Relaxed structures from a DFT study of a Ga vacancy near the interface of SiO2 on the polar faces of Al0.25Ga0.75N

They can include metastable forms and reference structures, such as a clean host or a free molecule. Learned potentials proposed many of the starting structures, and made any amorphous part.

A periodic cell (Al20Ga58H6N75O73Si33, charge +4, net moment 1 μB), relaxed in r2SCAN:
265
Lattice="11.4786 0 0 -0.4415 11.4701 0 0.8757 -0.6175 24.9292" pbc="T T T"
N 8.526 7.121 0.483
N 2.346 8.82 0.454
N 4.595 11.044 0.566
N 9.436 4.148 0.681
N 3.327 5.722 0.731
N 0.195 6.43 0.688
N 5.429 7.919 0.665
N 1.895 0.423 0.849
N 1.076 3.407 0.835
N 6.255 4.904 0.761
N 10.821 9.513 0.805
N 10.421 1.187 0.915
N 7.244 1.94 0.857
N 4.153 2.698 0.949
N 7.787 10.29 0.979
Ga 6.75 0.133 1.203
Ga 8.054 5.371 1.237
Ga 1.945 7.026 1.246
Ga 10.329 7.679 1.189
Ga 7.226 8.411 1.215
Ga 4.118 9.281 1.203
Al 1.106 10.061 1.228
Al 9.6 10.874 1.242
Ga 3.744 0.856 1.272
Ga 11.186 4.695 1.313
Al 0.639 1.681 1.432
Ga 9.04 2.401 1.385
Ga 2.816 3.987 1.416
Al 5.038 6.181 1.382
Ga 5.916 3.189 1.497
N 8.061 5.438 3.241
N 10.321 7.719 3.182
N 7.21 8.46 3.236
N 1.153 9.988 3.175
N 9.547 10.812 3.216
N 6.787 0.105 3.275
N 3.75 0.865 3.276
N 0.665 1.663 3.309
N 8.994 2.403 3.344
N 11.195 4.692 3.278
N 5.053 6.269 3.326
N 2.007 7.017 3.258
N 4.167 9.222 3.265
Ga 7.734 10.292 3.254
N 5.928 3.22 3.424
N 2.843 4.019 3.366
Ga 1.972 0.333 3.837
Ga 0.205 6.477 3.844
Ga 8.572 7.211 3.819
Ga 10.839 9.491 3.777
Ga 10.362 1.138 3.85
Ga 7.23 1.885 3.925
Ga 4.136 2.665 3.926
Ga 1.064 3.454 3.924
Ga 9.422 4.209 3.902
Al 6.346 4.991 3.916
Al 3.299 5.769 3.908
Al 5.505 8.029 3.882
Al 2.418 8.759 3.856
Ga 4.588 11.032 3.877
N 8.738 7.062 5.748
N 1.914 0.34 5.805
N 10.317 1.121 5.814
N 6.334 5.006 5.832
N 3.285 5.79 5.826
N 0.228 6.445 5.842
N 2.432 8.735 5.803
N 10.825 9.488 5.762
N 7.189 1.853 5.883
N 4.116 2.666 5.884
N 1.013 3.464 5.868
N 9.454 4.194 5.868
N 4.551 11.025 5.876
N 5.554 8.115 6.006
Ga 8.98 2.394 6.449
Al 11.194 4.702 6.447
Al 1.954 6.982 6.427
Ga 3.624 0.891 6.481
Ga 0.644 1.668 6.462
Ga 5.873 3.239 6.493
Ga 2.79 3.986 6.463
Ga 8.086 5.423 6.524
Ga 10.381 7.737 6.457
Al 4.066 9.322 6.517
Ga 1.115 10.027 6.46
Ga 9.803 10.86 6.502
Al 6.465 0.344 6.591
Ga 5.025 6.22 6.595
N 6.611 8.782 6.708
N 6.702 8.676 7.968
N 11.169 4.668 8.335
N 1.927 6.965 8.323
N 9.412 10.749 8.326
N 6.699 0.139 8.386
N 3.637 0.9 8.43
N 0.619 1.57 8.402
N 8.953 2.368 8.363
N 5.848 3.24 8.445
N 2.787 3.92 8.398
N 10.289 7.776 8.4
N 4.071 9.264 8.404
N 1.021 10.099 8.424
N 8.015 5.433 8.472
N 5.023 6.22 8.554
Ga 7.63 10.344 8.913
Ga 10.292 1.116 8.998
Al 4.091 2.684 8.972
Ga 9.434 4.117 9.038
Ga 0.166 6.439 8.966
Ga 2.291 8.751 8.998
Al 1.929 0.374 9.084
Ga 7.189 1.955 9.068
Ga 1.015 3.383 9.057
Ga 3.217 5.664 9.099
Ga 10.766 9.53 9.144
Ga 4.474 11.057 9.099
Al 6.294 4.944 9.196
Ga 8.758 7.008 9.208
Al 5.22 7.976 9.178
N 4.066 2.731 10.797
N 7.652 10.249 10.804
N 10.265 1.089 10.877
N 9.407 4.088 10.937
N 11.594 6.493 10.876
N 2.308 8.671 10.918
N 1.977 0.393 11.013
N 7.23 1.909 10.987
N 0.956 3.299 10.989
N 8.506 7.233 11.038
N 4.489 11.028 11.042
N 6.294 4.92 11.129
N 3.155 5.715 11.065
N 5.298 8.078 11.112
N 10.795 9.58 11.104
Al 1.826 6.941 11.326
Ga 6.764 0.094 11.497
Ga 3.785 1.026 11.603
Al 0.525 1.525 11.579
Al 8.999 2.349 11.583
Ga 5.788 3.07 11.636
Ga 11.171 4.663 11.559
Ga 7.164 8.534 11.649
Ga 9.385 10.815 11.596
Ga 2.712 3.871 11.697
Ga 8.124 5.368 11.715
Al 3.891 9.351 11.716
Ga 1.157 10.079 11.679
Ga 4.938 6.198 11.84
Ga 10.317 7.747 11.8
O 5.035 1.947 13.043
O 2.616 9.82 13.126
O 6.954 -0.108 13.243
O 11.697 0.89 13.169
H 2.756 3.714 13.207
O 9.313 2.105 13.254
O 11.44 5.199 13.26
H 10.478 7.867 13.312
O 8.761 5.31 13.37
O 7.543 8.891 13.387
O 4.99 6.049 13.639
O 9.077 11.005 13.681
Si 10.297 1.058 13.98
Si 7.489 10.368 14.029
Si 10.138 5.26 14.218
O 3.238 7.713 14.511
Si 5.202 2.279 14.671
O 6.388 3.418 14.722
Si 2.982 9.296 14.703
O 4.395 10.04 14.868
Si 4.103 6.383 14.96
O 3.737 2.736 15.16
O 10.178 3.969 15.166
O 2.971 5.241 15.21
O 10.141 6.558 15.202
O 5.636 1.006 15.54
O 10.628 1.436 15.501
O 6.909 10.44 15.534
O 1.155 3.219 15.664
Si 2.676 3.765 15.832
O 7.766 5.622 15.843
O 1.907 9.557 15.862
Si 5.364 10.903 15.85
Si 11.072 2.943 16.015
Si 7.113 4.116 16.029
O 4.99 6.653 16.318
Si 8.956 6.69 16.291
O 8.658 8.291 16.501
O 8.118 3.054 16.714
O 10.935 9.676 16.657
O 5.881 4.331 17.063
Si 0.97 9.409 17.206
O 4.855 10.564 17.329
O 2.939 3.827 17.396
Si 9.483 9.414 17.357
O 10.602 3.088 17.562
Si 5.554 5.812 17.64
O 8.613 10.762 17.614
O 9.452 6.197 17.749
O 1.084 7.941 17.923
Si 9.042 2.999 18.062
O 1.426 10.542 18.292
O 6.896 6.31 18.452
O 4.364 5.672 18.71
O 8.855 1.617 18.848
Si 3.114 4.638 18.763
Si 5.36 -0.442 18.884
Si 8.463 0.065 18.936
Si 8.396 5.803 18.916
O 9.884 8.941 18.864
O 1.807 5.554 19.027
O 6.889 -0.062 19.13
O 4.474 0.904 19.104
O 8.543 4.191 19.058
Si 1.373 7.087 19.295
Si 1.685 -0.352 19.813
O 3.405 3.454 19.812
O 4.451 9.744 19.779
O 2.098 1.2 20.005
Si 3.586 1.875 20.073
O 2.59 7.835 20.055
Si 9.935 9.873 20.2
O 8.865 6.523 20.286
O 11.552 6.954 20.277
O 8.651 10.833 20.261
O 11.199 10.869 20.269
Si 3.278 9.134 20.712
O 2.171 10.303 20.866
Si 10.151 7.166 21.032
O 9.96 8.751 21.36
O 4.363 1.917 21.498
O 5.854 -0.22 22.038
O 3.697 8.702 22.246
O 10.116 6.47 22.543
Si 5.283 1.181 22.566
O 6.205 8.615 23.124
O 5.377 4.193 23.236
O 1.604 7.299 23.24
O 11.511 4.261 23.277
O 6.475 1.945 23.386
O 10.169 1.913 23.38
O 8.814 4.163 23.423
O 2.774 4.657 23.373
O 7.399 6.227 23.381
O 1.57 0.851 23.453
O 4.669 6.612 23.53
Si 2.752 8.364 23.527
Ga 5.978 10.34 23.454
Ga 1.223 5.561 23.636
O 4.174 0.623 23.716
Ga 7.044 3.728 23.701
Si 8.971 6.667 23.654
O 8.74 8.279 23.69
O 2.027 9.832 23.719
O 7.727 10.866 23.732
Ga 11.308 0.63 23.843
Si 10.235 3.464 23.784
Si 4.222 5.067 23.843
Si 6.153 7.215 23.797
O 10.332 10.346 23.857
Si 2.748 -0.068 23.999
Si 8.846 9.807 24.077
H 1.993 2.798 24.738
H 11.695 8.933 24.709
H 8.078 1.341 24.759
H 5.133 2.132 24.863

A periodic cell (Al20Ga58H6N75O73Si33, charge +4, net moment 1 μB), relaxed in r2SCAN:
265
Lattice="11.4786 0 0 -0.4415 11.4701 0 0.8757 -0.6175 24.9292" pbc="T T T"
N 2.311 8.81 0.437
N 8.503 7.134 0.487
N 4.649 11.04 0.585
N 9.428 4.112 0.684
N 6.238 4.85 0.737
N 3.3 5.688 0.701
N 0.18 6.415 0.687
N 5.42 7.9 0.667
N 1.047 3.372 0.838
N 10.762 9.545 0.85
N 1.901 0.398 0.867
N 10.387 1.099 0.937
N 7.234 1.863 0.889
N 4.143 2.67 0.946
N 7.794 10.306 0.86
Ga 8.029 5.337 1.136
Ga 10.33 7.692 1.121
Ga 1.943 7.011 1.224
Ga 7.201 8.508 1.192
Ga 4.095 9.284 1.166
Al 1.073 10.051 1.235
Ga 3.763 0.821 1.274
Ga 11.175 4.672 1.304
Al 5.021 6.137 1.331
Ga 6.801 0.046 1.358
Al 0.611 1.634 1.429
Ga 9.027 2.352 1.384
Ga 2.798 3.95 1.399
Al 9.491 10.834 1.431
Ga 5.916 3.131 1.485
N 8.046 5.407 3.236
N 5.019 6.185 3.247
N 1.993 7.002 3.25
N 10.306 7.715 3.212
N 4.119 9.216 3.196
N 1.12 9.974 3.185
N 3.756 0.834 3.279
N 0.644 1.633 3.311
N 11.187 4.678 3.277
N 7.161 8.452 3.252
N 9.446 10.768 3.338
N 6.816 0.032 3.36
N 8.987 2.386 3.352
N 5.931 3.175 3.418
N 2.824 3.979 3.351
Ga 8.53 7.19 3.476
Ga 1.975 0.324 3.842
Ga 0.203 6.459 3.82
Al 5.405 7.956 3.78
Ga 10.822 9.509 3.816
Ga 10.348 1.117 3.891
Ga 4.132 2.633 3.917
Ga 1.053 3.421 3.923
Ga 9.423 4.182 3.88
Al 6.316 4.951 3.878
Al 3.278 5.728 3.878
Al 2.402 8.754 3.851
Ga 7.687 10.202 3.918
Ga 4.585 10.996 3.908
Ga 7.229 1.843 3.956
N 5.197 7.956 5.69
N 1.962 0.366 5.809
N 10.347 1.124 5.845
N 6.327 4.97 5.802
N 3.265 5.745 5.803
N 0.219 6.455 5.829
N 2.417 8.751 5.81
N 10.823 9.549 5.789
N 7.218 1.802 5.911
N 4.121 2.647 5.875
N 1.006 3.462 5.868
N 9.464 4.227 5.855
N 4.618 11.003 5.903
N 7.652 10.156 6.033
Al 2 6.986 6.414
Al 6.735 0.09 6.545
Ga 3.714 0.852 6.489
Ga 0.655 1.65 6.475
Ga 9.003 2.356 6.461
Ga 5.877 3.132 6.488
Ga 2.794 3.955 6.453
Al 11.211 4.705 6.462
Ga 5.024 6.23 6.532
Al 4.129 9.291 6.487
Ga 1.132 10.088 6.464
Ga 9.564 10.835 6.486
Ga 8.002 5.126 6.61
Ga 10.673 7.859 6.551
N 7.74 8.884 6.658
N 7.581 8.8 7.907
N 11.204 4.702 8.341
N 1.954 6.991 8.312
N 6.741 0.18 8.414
N 3.689 0.912 8.441
N 0.682 1.615 8.417
N 8.989 2.424 8.374
N 5.876 3.279 8.438
N 2.825 3.94 8.391
N 10.346 7.808 8.398
N 4.188 9.259 8.403
N 1.083 10.135 8.43
N 9.514 10.845 8.388
N 8.037 5.475 8.453
N 5.073 6.284 8.527
Ga 10.358 1.177 9.013
Al 4.128 2.7 8.969
Ga 0.178 6.464 8.992
Ga 8.594 7.246 9.009
Ga 2.335 8.788 8.979
Ga 7.719 10.496 9.002
Al 1.983 0.414 9.095
Ga 7.212 1.981 9.063
Ga 1.055 3.414 9.066
Ga 9.473 4.176 9.057
Ga 3.235 5.678 9.077
Ga 4.552 11.088 9.101
Al 6.306 4.979 9.195
Ga 10.812 9.614 9.153
Al 5.055 7.941 9.359
N 4.096 2.772 10.793
N 10.3 1.152 10.895
N 9.439 4.14 10.941
N 0.151 6.536 10.889
N 8.495 7.303 10.917
N 2.358 8.714 10.904
N 7.692 10.319 10.875
N 2.006 0.435 11.029
N 7.257 1.958 10.995
N 0.991 3.344 11.001
N 3.194 5.762 11.043
N 6.317 4.966 11.122
N 10.832 9.624 11.112
N 4.522 11.059 11.058
N 5.301 8.107 11.204
Al 1.864 6.988 11.32
Ga 6.788 0.151 11.536
Ga 3.817 1.064 11.605
Al 0.553 1.569 11.6
Al 9.024 2.4 11.59
Ga 5.817 3.107 11.639
Ga 11.203 4.706 11.574
Ga 9.431 10.874 11.628
Ga 2.748 3.912 11.691
Ga 8.164 5.454 11.657
Ga 10.3 7.782 11.738
Ga 7.207 8.584 11.659
Ga 1.183 10.115 11.677
Al 3.906 9.409 11.768
Ga 4.963 6.204 11.889
O 5.037 1.967 13.037
O 2.611 9.836 13.137
O 11.705 0.926 13.186
H 2.813 3.816 13.204
O 6.959 -0.056 13.284
O 9.317 2.139 13.262
O 11.456 5.233 13.276
O 8.775 5.391 13.328
H 10.358 7.87 13.26
O 7.535 8.925 13.409
O 4.99 6.017 13.677
O 9.086 11.04 13.705
Si 10.299 1.095 13.993
Si 7.492 10.404 14.051
Si 10.134 5.305 14.208
O 3.25 7.72 14.491
Si 5.188 2.293 14.669
O 6.382 3.423 14.716
Si 2.982 9.3 14.711
O 4.394 10.047 14.866
Si 4.095 6.391 14.983
O 3.718 2.761 15.137
O 10.157 4.006 15.152
O 2.954 5.265 15.249
O 10.136 6.59 15.208
O 5.6 1.018 15.548
O 10.62 1.475 15.514
O 6.901 10.464 15.554
O 1.137 3.259 15.672
Si 2.665 3.777 15.843
O 7.76 5.628 15.826
O 1.904 9.542 15.866
Si 5.352 10.917 15.858
Si 11.051 2.989 16.016
Si 7.105 4.125 16.022
O 4.975 6.677 16.34
Si 8.943 6.699 16.291
O 8.636 8.296 16.505
O 10.927 9.666 16.646
O 8.103 3.059 16.709
O 5.869 4.346 17.049
Si 0.956 9.394 17.206
O 4.833 10.565 17.329
O 2.951 3.797 17.404
Si 9.475 9.414 17.352
O 10.581 3.128 17.562
Si 5.542 5.818 17.648
O 8.616 10.768 17.607
O 9.433 6.192 17.745
O 1.065 7.922 17.914
Si 9.022 3.004 18.061
O 1.416 10.525 18.289
O 6.883 6.317 18.454
O 4.358 5.656 18.721
O 8.848 1.615 18.84
Si 3.11 4.618 18.769
Si 5.35 -0.453 18.889
Si 8.457 0.062 18.932
Si 8.379 5.8 18.915
O 9.877 8.935 18.854
O 1.801 5.537 19.012
O 6.882 -0.069 19.118
O 4.466 0.893 19.115
O 8.511 4.187 19.058
Si 1.362 7.068 19.286
Si 1.672 -0.365 19.809
O 3.396 3.441 19.826
O 4.441 9.729 19.778
O 2.081 1.188 19.995
O 2.576 7.824 20.039
Si 3.569 1.859 20.079
Si 9.925 9.861 20.197
O 8.855 6.506 20.287
O 11.544 6.921 20.271
O 8.641 10.822 20.253
O 11.187 10.858 20.262
Si 3.263 9.12 20.709
O 2.16 10.293 20.86
Si 10.146 7.144 21.027
O 9.956 8.726 21.34
O 4.33 1.885 21.513
O 5.822 -0.264 22.043
O 3.653 8.671 22.244
O 10.106 6.446 22.542
Si 5.258 1.136 22.565
O 5.365 4.155 23.219
O 1.552 7.292 23.249
O 6.162 8.62 23.155
O 11.498 4.236 23.284
O 2.76 4.654 23.331
O 6.456 1.895 23.381
O 10.185 1.867 23.397
O 8.801 4.103 23.433
O 7.395 6.215 23.381
O 1.567 0.871 23.52
O 4.675 6.581 23.519
Si 2.701 8.362 23.522
Ga 6.048 10.365 23.47
O 8.234 -0.579 23.577
Ga 1.207 5.542 23.615
Si 8.955 6.692 23.639
O 8.72 8.284 23.641
O 4.166 0.59 23.731
Ga 7.028 3.665 23.678
O 1.982 9.829 23.718
O 10.373 10.296 23.653
Ga 11.3 0.553 23.846
Si 10.231 3.416 23.778
Si 4.211 5.041 23.812
Si 6.146 7.206 23.796
Si 2.737 -0.082 24.021
Si 8.885 9.829 23.993
H 1.954 2.743 24.74
H 8.064 1.202 24.79
H 11.574 9.058 24.758
H 5.125 2.095 24.86

A periodic cell (Al20Ga58H6N75O73Si33, charge +4, net moment 1 μB), relaxed in r2SCAN:
265
Lattice="11.4786 0 0 -0.4415 11.4701 0 0.8757 -0.6175 24.9292" pbc="T T T"
N 2.319 8.807 0.432
N 8.511 7.103 0.468
N 4.581 11.032 0.535
N 5.405 7.899 0.632
N 9.423 4.13 0.672
N 6.245 4.879 0.736
N 3.302 5.702 0.7
N 0.179 6.415 0.678
N 1.879 0.405 0.845
N 7.235 1.923 0.849
N 1.058 3.388 0.832
N 10.802 9.499 0.801
N 10.406 1.17 0.914
N 4.14 2.682 0.941
N 7.769 10.273 0.967
Ga 6.729 0.119 1.189
Ga 8.039 5.354 1.224
Ga 1.932 7.011 1.232
Ga 10.313 7.665 1.183
Ga 7.199 8.385 1.198
Ga 4.094 9.27 1.174
Al 1.086 10.045 1.231
Al 9.582 10.859 1.241
Ga 3.732 0.838 1.262
Ga 11.172 4.68 1.307
Al 5.018 6.152 1.345
Al 0.624 1.663 1.434
Ga 9.027 2.385 1.386
Ga 2.801 3.97 1.404
Ga 5.905 3.171 1.488
N 8.049 5.421 3.228
N 1.993 7.006 3.248
N 10.304 7.708 3.178
N 7.173 8.43 3.198
N 4.124 9.221 3.192
N 1.126 9.978 3.178
Ga 7.704 10.262 3.213
N 9.519 10.795 3.215
N 6.769 0.09 3.259
N 3.739 0.848 3.267
N 0.648 1.645 3.312
N 8.984 2.39 3.346
N 11.183 4.681 3.275
N 5.026 6.215 3.261
N 5.921 3.198 3.416
N 2.827 3.996 3.355
Ga 1.964 0.321 3.836
Ga 0.193 6.47 3.835
Ga 8.545 7.2 3.802
Al 5.432 7.988 3.835
Al 2.404 8.753 3.848
Ga 10.815 9.482 3.781
Ga 10.345 1.118 3.856
Ga 7.221 1.864 3.925
Ga 4.128 2.646 3.917
Ga 1.052 3.439 3.917
Ga 9.411 4.199 3.898
Al 6.331 4.976 3.894
Al 3.287 5.749 3.888
Ga 4.573 11.004 3.866
N 8.748 7.067 5.734
N 5.346 8.058 5.737
N 1.928 0.344 5.81
N 10.316 1.107 5.83
N 6.34 4.992 5.818
N 3.275 5.767 5.813
N 0.233 6.443 5.842
N 2.408 8.749 5.808
N 10.802 9.497 5.778
N 7.195 1.828 5.892
N 4.122 2.652 5.88
N 1.012 3.454 5.867
N 9.458 4.19 5.871
N 4.562 11.015 5.878
N 7.37 10.022 6.19
N 7.221 8.89 6.306
Ga 0.649 1.655 6.445
Ga 8.981 2.393 6.436
Ga 2.802 3.978 6.433
Al 11.201 4.7 6.434
Al 1.966 6.986 6.397
Ga 10.388 7.733 6.443
Al 4.131 9.261 6.45
Ga 1.104 10.035 6.44
Al 6.582 0.217 6.521
Ga 3.666 0.864 6.468
Ga 5.885 3.219 6.465
Ga 8.086 5.432 6.498
Ga 5.058 6.307 6.483
Ga 9.715 10.837 6.494
N 11.194 4.684 8.335
N 1.959 6.983 8.314
N 6.737 0.141 8.387
N 3.681 0.893 8.437
N 0.669 1.595 8.402
N 8.977 2.376 8.368
N 5.865 3.271 8.438
N 2.817 3.925 8.383
N 10.311 7.798 8.406
N 4.182 9.248 8.401
N 1.05 10.118 8.427
N 9.476 10.787 8.375
N 8.04 5.455 8.469
N 5.077 6.286 8.529
Ga 10.368 1.174 9.005
Al 4.118 2.688 8.953
Ga 1.048 3.407 9.047
Ga 9.455 4.133 9.025
Ga 3.245 5.663 9.049
Ga 0.194 6.455 8.951
Ga 2.32 8.783 8.957
Al 1.968 0.39 9.077
Ga 7.195 2.009 9.055
Ga 7.768 10.707 9.128
Ga 4.522 11.057 9.1
Al 6.315 4.98 9.175
Ga 8.811 6.998 9.23
Ga 10.803 9.547 9.16
Al 4.991 7.913 9.389
N 4.085 2.75 10.785
N 10.29 1.115 10.888
N 9.428 4.112 10.932
N 0.146 6.517 10.872
N 2.361 8.7 10.893
N 7.687 10.306 10.921
N 1.996 0.413 11.018
N 7.248 1.934 10.988
N 0.982 3.322 10.988
N 3.195 5.743 11.031
N 6.309 4.946 11.126
N 8.524 7.257 11.054
N 10.829 9.595 11.13
N 4.514 11.044 11.064
N 5.296 8.093 11.228
Al 1.864 6.968 11.283
Ga 6.751 0.155 11.578
Ga 3.798 1.05 11.589
Al 0.55 1.551 11.588
Al 9.022 2.375 11.587
Ga 5.801 3.096 11.628
Ga 11.194 4.685 11.554
Ga 2.738 3.897 11.678
Ga 8.139 5.38 11.717
Ga 7.191 8.548 11.689
Ga 1.185 10.094 11.67
Ga 9.459 10.851 11.683
Ga 10.352 7.759 11.814
Al 3.896 9.391 11.78
Ga 4.95 6.176 11.896
O 5.051 1.96 13.037
O 2.608 9.82 13.137
O 11.697 0.898 13.173
H 2.805 3.8 13.192
O 6.974 -0.06 13.311
O 9.32 2.115 13.261
O 11.424 5.211 13.261
H 10.475 7.869 13.33
O 8.745 5.298 13.381
O 7.542 8.917 13.426
O 4.994 6.014 13.685
O 9.095 11.02 13.727
Si 10.307 1.083 14.004
Si 7.497 10.39 14.078
Si 10.127 5.265 14.224
O 3.259 7.72 14.511
Si 5.202 2.294 14.671
O 6.393 3.422 14.729
Si 2.984 9.299 14.718
O 4.394 10.056 14.859
Si 4.099 6.386 14.993
O 3.732 2.761 15.137
O 10.181 3.98 15.179
O 2.953 5.26 15.244
O 10.127 6.568 15.201
O 5.614 1.019 15.549
O 10.64 1.455 15.522
O 6.897 10.45 15.575
O 1.156 3.235 15.689
Si 2.68 3.773 15.85
O 7.758 5.631 15.846
O 1.907 9.555 15.869
Si 5.347 10.917 15.865
Si 11.074 2.965 16.041
Si 7.111 4.124 16.039
O 4.981 6.666 16.348
Si 8.948 6.697 16.299
O 8.652 8.298 16.506
O 8.118 3.065 16.724
O 10.933 9.671 16.65
O 5.876 4.339 17.067
Si 0.963 9.407 17.213
O 4.811 10.57 17.33
O 2.97 3.81 17.408
Si 9.485 9.418 17.361
O 10.597 3.103 17.583
O 8.626 10.773 17.612
Si 5.551 5.814 17.662
O 9.446 6.197 17.751
O 1.078 7.938 17.921
Si 9.034 3.005 18.078
O 1.414 10.545 18.291
O 6.895 6.316 18.462
O 4.367 5.663 18.735
Si 3.113 4.631 18.776
Si 5.343 -0.442 18.89
Si 8.457 0.064 18.935
O 8.845 1.618 18.855
Si 8.394 5.809 18.926
O 9.884 8.943 18.864
O 1.803 5.551 19.006
O 6.881 -0.07 19.1
O 4.468 0.91 19.113
O 8.535 4.196 19.072
Si 1.371 7.081 19.293
Si 1.672 -0.352 19.815
O 3.386 3.453 19.831
O 4.438 9.744 19.781
O 2.088 1.197 20.006
O 2.59 7.826 20.047
Si 3.573 1.873 20.086
Si 9.928 9.873 20.204
O 8.865 6.535 20.288
O 11.55 6.946 20.272
O 8.634 10.822 20.259
O 11.181 10.882 20.262
Si 3.267 9.128 20.715
O 2.151 10.291 20.86
Si 10.155 7.165 21.038
O 9.97 8.752 21.36
O 4.347 1.91 21.509
O 5.839 -0.231 22.025
O 3.676 8.696 22.247
O 10.115 6.461 22.54
Si 5.269 1.164 22.569
O 6.195 8.597 23.088
O 5.364 4.172 23.216
O 1.579 7.286 23.221
O 11.498 4.243 23.268
O 2.756 4.646 23.335
O 6.463 1.925 23.383
O 10.156 1.895 23.37
O 8.804 4.144 23.402
O 7.39 6.212 23.357
Ga 5.968 10.32 23.438
O 1.555 0.845 23.451
O 4.657 6.591 23.498
Si 2.721 8.355 23.523
Ga 1.207 5.546 23.626
Si 8.959 6.652 23.644
O 4.157 0.601 23.711
Ga 7.032 3.711 23.69
O 8.729 8.265 23.675
O 1.994 9.823 23.702
O 7.716 10.849 23.712
Ga 11.294 0.615 23.843
Si 10.221 3.446 23.774
Si 4.204 5.049 23.814
Si 6.138 7.198 23.769
O 10.32 10.332 23.848
Si 2.728 -0.082 23.996
Si 8.834 9.792 24.068
H 1.97 2.772 24.734
H 11.677 8.924 24.705
H 8.075 1.329 24.75
H 5.124 2.118 24.856
